Computed values

Compound, Space group, experiment, Theory, Resistivity ρ at 300 K [μΩ cm]
PdSnTb, Pnma, -, r2SCAN, 41
Ga3Ge2RuScY2, Amm2, -, r2SCAN, 72
ScFe6Sn4Ge2, P6/mmm, -, PBEsol, 160
Y5Si3, P63/mcm, resistivity = 102 μΩ cm (293 K), r2SCAN, 130